Computed values

HSE12 gives La₂AsTe in P6₃/mmc a calculated band gap of 0.0 eV.

PBE0 predicts that KAlSeS in P1̄ (P1̄-ordered, unlike-pair fraction 43%) (remark: doubtful: it includes the strain energy of another functional's geometry) has an energy relative to the C2 order of -0.880 meV/atom.

AM05 predicts that CsCdCoH₆ in P312 has a mean electron mass of 0.92 electron masses.

rVV10 predicts that C₂H₁₆Ga₉N in P2₁ has a mean distance from the Ga site to its first shell of neighbours of 1.625 Å.

GGA-PBEsol gives MgPtNiIn in F4̄3m (+1% uniaxial deformation along [111]) a volume of 15 Å³ per atom.

HSE predicts that NaAg₃HfTe₄ in P4̄3m (+2.4% [001] uniaxial strain, lateral dimensions fixed) has a mean distance to the nearest neighbour of 2.813 Å, a shortest distance from Te to its first shell of neighbours of 2.727 Å and a longest distance from Te to its first shell of neighbours of 3.103 Å.

MACE-MPA-0 (machine-learned potential) predicts that β-cristobalite SiO₂ in I4̄2d has an elastic constant C44 of 21.21 GPa, a Poisson's ratio (Hill average) of 0.069, a longitudinal speed of sound in a polycrystal of 5.558 km/s, a transverse speed of sound in a polycrystal of 3.782 km/s and an elastic Debye temperature of 489.3 K. Experimentally, SiO2 (amorphous) has a Poisson's ratio of 0.167 (298 K) and a longitudinal speed of sound of 5.76 km/s. Experimentally, SiO2 (amorphous, fused quartz) has a transverse speed of sound of 3764 m/s. Experimentally, SiO2 (quartz) has a Debye temperature of 567 K (298 K, from elastic constants, from room-temperature elastic data).

HSE predicts that Ta₁₂Cu₃Ni in I4/mmm has a density of states within about 0.4 eV of the Fermi level of 0.693 states/eV per atom.

r²SCAN predicts that KNiGaF₆ in P312 has an onset of strong absorption (10 per μm) of 6.284 eV, a reflectance at 589 nm of 3.130 %, a refractive index at 589 nm of 1.430, an extinction coefficient at 589 nm of 0.000 and a refractive index at 193 nm of 1.675.

TM predicts that Mo₂WTe₆ in C2/m (remark: doubtful: it includes the strain energy of another functional's geometry) has an energy of formation of -0.1 eV per atom.

HSE06+BSE gives orthorhombic BaSiO₃ (-2.4% (001) biaxial strain) a reflectance at 589 nm of 7.866 % and a refractive index at 589 nm of 1.780. In experiments on unstrained BaSiO3 (P212121), the refractive index is 1.67.

PET-OMat-S (machine-learned potential) gives Nb₂Si in I4/mcm a volume of 17 Å³ per atom.